Calculated properties

| formula | space group | case | method | remark | result |
|---|---|---|---|---|---|
| the reaction SiH2Cl2* → SiH2Cl* + Cl* on Si-terminated NbSi2(10-12) precovered with 3.9 N(CH3)2 per nm² | - | 1.53 nm² cell | harmonic transition-state theory on optB88-vdW//rev-vdW-DF2 | the same calculation in rev-vdW-DF2 missed its lab check on clean surfaces' barriers; the surface itself rearranges; the barrier may be far too high, as the path may not begin at the reactant's lowest pose; the layer rearranges into a higher form than its reference, and a lower one may exist; getting through the layer probably has a higher barrier; the saddle is mainly another motion than the bond's breaking; further bonds break past the saddle | common logarithm of the rate constant of the back reaction in s⁻¹ per site, at 300 °C and unit coverages 2.6 |
| Zr-doped Rh(110) (one substitutional dopant, site 1.2 Å below the surface) | - | - | BEEF-vdW on rescaled rev-vdW-DF2 geometries | the same calculation in rev-vdW-DF2 missed its lab check on pure metals | E_f(Zr_Rh) with respect to solid Zr and Rh -2.66 eV; impurity segregation energy, E(this site) − E(same site type 5.2 Å deep) -0.38 eV |
| polar orthorhombic Hf0.5Zr0.5O2 (space group Pca2_1) with 3.12% of the cations replaced by La and 3.12% by P | - | σ = 0, single SQS configuration, Hf15Zr15LaPO64 | DFT-LDA | not checked against measurements | ε_∞ (mean) 5.25 |
| bare Mo(110) | - | band of the antisymmetric deformation of CH3 bonded to Al (2 modes per cell) at the reacting site after the step AlHMe2 → AlMe2* + H*, 1.1 nm² cell | r2SCAN+rVV10 | such values missed their lab check in r2SCAN+rVV10; the product may have lower forms | harmonic wave number of the lowest-energy mode in the band 1426 cm⁻¹; harmonic frequency ω of the band's highest-frequency mode 1433 cm⁻¹ |
| initially bare Si(100), with buckled dimers (p(2×2)), then modified (added Cl: 10.2 per nm²) | - | recoil ejection of Cl from the surface, kick along the outward normal to the Cl atom, which has 1 Cl-Si bond to the surface and is outermost, 1.18 nm² cell at 0 K, one trajectory after a recoil of 3.683 eV, the departing fragment being the kicked atoms with any ligands that hung on them, less any that have broken away | r2SCAN molecular dynamics | - | E_kin,n of the outgoing fragment at 13.4 fs 3.00 eV; E_kin,n of the outgoing fragment at 25.2 fs 2.01 eV; E_kin,n of the outgoing fragment at 46.36 fs 0.61 eV; E_kin,n of the outgoing fragment at 81.38 fs 0.44 eV; E_kin,n of the outgoing fragment at 152.93 fs 0.19 eV; E_kin,n of the outgoing fragment at 220.49 fs 0.11 eV |
| CH3 adsorbed on Ru/Si-terminated CsCl-type RuSi(110) precovered with 8.2 CH3 per nm² | - | slab cell with a surface area of 0.97 nm² | rev-vdW-DF2 | this method missed its lab check on clean surfaces; the surface itself rearranges; the layer rearranges into a higher form than its reference, and a lower one may exist | ΔE_ads (negative for stable adsorption) -0.92 eV; ΔΔE_ads vs. clean surface (positive = weaker binding) 0.92 eV |
| monoclinic HfO2 | P21/c | Ba on Hf's site next to Ta on Hf's site, charge -2, spin 1/2, about C1 symmetry, nucleus: Ba with 7 O at 2.36 to 2.59 Å, part of the defect, 3.35 Å from the atom with the most spin | hybrid DFT (HSE06) | the isotropic part lacks core polarization | isotropic ¹³⁷Ba hyperfine coupling a -2.70 MHz; anisotropic ¹³⁷Ba hyperfine parameter b (A∥ = a + 2b) 0.42 MHz |
| hydroxylated w-ZnO(0001) with a bridging OH coverage of 5.6 nm⁻² | - | C atom (in C4H12InN2; bonded to 3 H and N; C-N 1.44 Å; one of 2 alike) of the adsorbed product of the step O-H* + In(NMe2)3 → O-In(NMe2)2* + HNMe2, areal coverage of 0.92 per square nanometer | r2SCAN ΔSCF on r2SCAN+rVV10 geometries | not checked against measurements; the slab has an unscreened polarization field; the product may have lower forms | core-level C 1s binding-energy shift (relative to C bonded to 3 H and N in gaseous In(NMe2)3) -2.53 eV; initial-state part of the C 1s shift (relative to C bonded to 3 H and N in gaseous In(NMe2)3) -1.71 eV; final-state (screening) part of the C 1s shift (relative to C bonded to 3 H and N in gaseous In(NMe2)3) -0.82 eV |
| carbon-depositing step COH* → OH* + C* on the (100) face of iridium | - | - | r2SCAN+rVV10//rev-vdW-DF2 | the same calculation in rev-vdW-DF2 missed its lab check | barrier height from the adsorbed reactant to the transition state 1.41 eV |
| MoF6 on C-type (bixbyite) Y2O3(111) after fluorination to 3.1 bridging F per square nanometre | - | coverage 0.52 × 10¹⁴ cm⁻², molecular state | rev-vdW-DF2//r2SCAN+rVV10 | not checked against measurements; partly dissociated, with a bond stretched by over 18%; a bond of the surface opens | binding energy to the surface (negative if bound) -2.42 eV |
| H_i near the SiO2/Si0.5Ge0.5(001) interface, Si0.5Ge0.5 coherently strained to Si | - | depth of 1.1 Å in amorphous SiO2 from interface 2, 1 O neighbor(s) in charge state +1, 1 Si neighbor(s) in charge state -1 | DFT (r2SCAN) | one site in one model; its rebonding leaves an atom further out short of a bond; the same calculation in HSE06 missed its lab check | effective correlation energy U_eff at charge state 0 0.30 eV |
| OH-terminated a-SiO2, 4.1 OH/nm² | - | etch step (*O)SiF3 + HF(g) + NH3(g) → *OH + NH3(g) + SiF4(g) (HF breaking the last Si-O back bond, with NH3 as the proton's relay; once the site has reacted with 2 HF), Si site with initial d(Si–F) = 1.57, 1.57, 1.57 Å and d(Si–O) = 1.59 Å, 1.45 nm² supercell | ωB97M-V//r2SCAN+rVV10 | r2SCAN+rVV10 missed its lab check on barriers; a higher saddle may lie on the way; a lower path may exist; one patch of a glass that a learned potential made; one site of one small amorphous model; the saddle covers only a later part of the step; the saddle may be that of another motion; the surface is metastable, as it has a lower form | activation energy referenced to the starting configuration of the path 0.97 eV; overall barrier height with desorption, max(E_j − E_i) for state j after state i 1.76 eV |
| cubic La2O3 | - | point defect Pt_{i} | hybrid DFT (HSE06) | a lower state may be missing; spin-orbit coupling matters here, and is left out; less sure for a partly filled d or f shell; r2SCAN misplaces the host's 4f levels; the host's gap may be too narrow; the guest may have taken a host atom's site; this method missed its lab check | (0/−2) thermodynamic transition level above the valence band edge 3.96 eV; (0/−2) thermodynamic transition level below the conduction band edge 0.99 eV |
| gaseous AlMe(SiMe3) | - | name: methyl(trimethylsilyl)aluminium | binary-encounter-Bethe (BEB) theory on G0W0 levels//ωB97X-D3(BJ) | not checked against measurements | total ionisation cross section σ_ion for 50 eV electrons 20.6 Å²; total ionisation cross section σ_ion for 70 eV electrons 20.9 Å²; total ionisation cross section σ_ion for 100 eV electrons 19.6 Å²; total ionisation cross section σ_ion for 200 eV electrons 14.7 Å²; total ionisation cross section σ_ion for 500 eV electrons 8.30 Å²; total ionisation cross section σ_ion for 1000 eV electrons 4.95 Å² |
| S on O's site near the interface of amorphous HfO2 on monolayer MoS2 | - | 1.2 Å into the amorphous HfO2 from interface 1, at a site bonded to 3 Hf | TASK | one site in one model; a metastable level in HSE06; the glass itself may hold the carrier; includes a wider rearrangement of the stack; not converged with the cell's size; the same calculation in HSE06 missed its lab check | Fermi level at the +3/+2 charge-state crossover, relative to the monolayer MoS2 VBM 0.07 eV |
| S vacancy with added Cl near the interface of amorphous HfO2 on monolayer WS2 | - | 1.5 Å from interface 1, on the WS2 monolayer side | HISS | one site in one model; a metastable level in HSE06; includes a wider rearrangement of the stack; its depth differs with its charge; the same calculation in HSE06 missed its lab check | Fermi level at the 0/-1 charge-state crossover, relative to the monolayer WS2 VBM 1.48 eV |
| α-Al2O3(0001) bearing 15.3 bridging OH per nm² (hydroxylated) | - | reaction O-GaMe2* + H2O → O-GaMe(OH)* + CH4 (co-reactant's ligand exchange; following O-H* + GaMe3 → O-GaMe2* + CH4; the grafted Ga is bonded to one O and one OH of the surface), A_cell = 1.37 nm² | HSE06-D3(BJ)//r2SCAN+rVV10 | not checked against measurements; includes a rearrangement of the surface | energy of adsorption of the unreacted species (exothermic taken as negative) -0.66 eV |
| ZrSiO4 | I41/amd | F on O's site next to interstitial H, charge -1, spin 1/2, about C1 symmetry, nucleus: Zr with 7 O at 2.19 to 2.35 Å and 1 F at 2.30 Å, with the most spin | hybrid DFT (HSE06) | hardly checked against measurements for such a metal; much of the isotropic part may be the PAW potential's error; the isotropic part is numerically unsure by about 3 MHz; the orbital term is left out, and may be large; the isotropic part lacks core polarization | ⁹¹Zr isotropic hyperfine coupling constant 138 MHz |
| non-crystalline Ga-Zn oxide of metal composition Ga:Zn = 1:1 | - | Zn atom (bonded to 3 O and 1 H; to 4 O without the defect; 2.05 Å from the defect) at an O vacancy holding two H (charge +2; as one H on metal and a hydroxyl; the missing O was bonded to 1 Ga and 2 Zn; nearest metals Ga at 1.7 Å, Zn at 2.1 Å, Zn at 2.1 Å, Zn at 2.9 Å and Zn at 3.8 Å) | LAK on r2SCAN geometries | such values missed their lab check; a learned potential made the glass | zinc-67 quadrupolar coupling C_Q -31.8 MHz |
| adsorbate-free anatase TiO2(101) | - | ordered monolayer of the carboxylic acid C7H5F9O2 (R-COOH → RCOO* + H*, R = 1H,1H,2H,2H-perfluorohexyl, H* on a surface anion), surface density 2.07 molecules per nm², 2 in each cell | r2SCAN+rVV10 on rev-vdW-DF2 geometries | not checked against measurements | monolayer formation energy per molecule from the uncoated substrate and the vapor (negative values favorable) -2.00 eV |
| hexagonal AlTi2C | P63/mmc | Y diffusing by the vacancy mechanism, replacing aluminum, with an aluminum-site vacancy as its partner | PBEsol on r2SCAN geometries | the same calculation in r2SCAN missed its lab check; diffusion in real samples may be far faster | activation energy of diffusion with equilibrium vacancies, referenced to bulk Al 3.87 eV |
| tetragonal Al2SbAs | P-4m2 | point defect Ru_{Al}, atomically ordered alloy | DD-RSH-CAM | - | emission FWHM at 300 K for hole capture in charge state -1 0.27 eV |
| aqueous-phase scission of the tungsten–oxygen bond in WO2(OH)-OWO2OH (a molecular model for WO3) by the OH⁻ ion | - | 1 further explicit water, etchant at 1 mol/L, hydrolysis | ωB97M-V/SMD//B3LYP-D4 | this method missed its lab check; the metal has fewer neighbors than in many solids, so may react far more easily than its film; the metal may hold too few waters; with so few waters the barrier may be far off; ωB97M-V's barriers on metals are below measured ones; forms with a further bridge, which can be much lower, were left out | gas-phase electronic component of the free-energy barrier at 25 °C -21.7 kJ/mol; solvation contribution to the Gibbs free energy of activation (implicit solvent, 25 °C) 60.4 kJ/mol; ZPE contribution to ΔG‡ at 25 °C -8.2 kJ/mol; ΔH_therm contribution to ΔG‡(25 °C) -2.6 kJ/mol; −TΔ‡S (25 °C) 3.2 kJ/mol |
| bare Si0.5Ge0.5(100)-p(2×2) with asymmetric dimers | - | one impact of a neutral 15 eV Ar atom, incident along the normal, aimed at a point 0.1 Å from the highest Si atom, on a line that passes 0.10 Å from Si 0.9 Å below the top and 1.97 Å from Ge 3.1 Å below the top, slab at 0 K, at the moment of the greatest force on the projectile | r2SCAN molecular dynamics | one trajectory, not a mean | F_net on the projectile 24.8 eV/Å; projectile–nearest Si distance 1.64 Å; depth of the impinging particle referenced to the topmost atom of the host (positive downwards) -0.49 Å; kinetic energy carried by the projectile 3.90 eV |
| pristine GaN(10-10) | - | surface N atom (bonded to 3 Ga, and to O of the adsorbate; 0.1 Å below the adsorbate-free surface's top heavy atom) beside intact adsorbed O3, areal coverage of 1.01 per square nanometer | r2SCAN+rVV10 | at best metastable, as a reacted form is lower | shortest N–Ga bond 1.93 Å; length of the longest nitrogen–gallium bond 1.98 Å; r(N_surf–O_ads) 1.44 Å |
| interstitial H in amorphous In-Sn-O with an In/Sn atomic ratio of 5/1 | - | - | HSE06 + transition-state theory with r2SCAN prefactors | a learned potential made the glass; the activation energy is too high, to judge by measurements on In-Ga-Zn oxides | σ(E_a) of the defect diffusivity across samples, q = +1, T = 100–400 °C 0.11 eV |
| SiF3N(CH3)2* → N(CH3)2* + SiF3* on the Ni/Si-terminated NiSi(010) surface (b < a < c) | - | - | rev-vdW-DF2 | not checked against measurements | energy of reaction with all species adsorbed separately -0.72 eV |
| wurtzite AlN | P63mc | Re on Al's site, net spin 5 μB at charge -1 and 4 μB at charge -2, in a metastable form at charge -2 | DFT (r2SCAN) | - | mass-weighted structural difference ΔQ = (Σ m_i ΔR_i²)^½ between charge states -1 and -2 3.75 amu^½ Å; maximum atomic displacement between charge states -1 and -2 0.24 Å |
| B-Nb2O5 | - | point defect B_{O}, Wyckoff position 8f, coordinated by 2 Nb at 1.94 Å on average | hybrid DFT (HSE06) | a lower state may be missing; an unsure finite-size correction | emission FWHM at 300 K for hole capture in charge state +4 0.72 eV |
| C | Fd-3m | B on C's site next to B on C's site, charge -1, spin 1/2, about D3d symmetry, nucleus: C with 4 C at 1.54 Å, 4.95 Å from the atom with the most spin, mean of 6 alike | PBEsol on HSE06 geometries | - | isotropic ¹³C hyperfine coupling constant 1.60 MHz; ¹³C anisotropic hyperfine parameter b (A∥ = a + 2b) 0.64 MHz; Voronoi atomic spin population ρ 0.004 electrons |
| beta-Si3N4 | P63/m | Al on Si's site next to Si on N's site, on the N site with 3 Si neighbours at a mean 1.73 Å, net spin 0 μB at charge 0 and 1 μB at charge -1, in a metastable form at charge -1 | HISS | one charge is never the lowest (negative U); the pair isn't bound at some charges; this method missed its lab check | (0/−1) thermodynamic transition level above the valence band edge 4.82 eV; (0/−1) thermodynamic transition level below the conduction band edge 1.80 eV |
| perovskite-type BaTiO3/BaZrO3 superlattice with (111) interfaces | - | 3 and 1 cation planes in turn, stress-free, space group Cm, pseudocubic axes a ≤ b ≤ c | DFT-LDA | not checked against measurements; functionals give different space groups; the cell is polar, so this may be a frozen ferroelectric's response | ionic polarization P_ion (nominal charges) 8.6 μC/cm2 |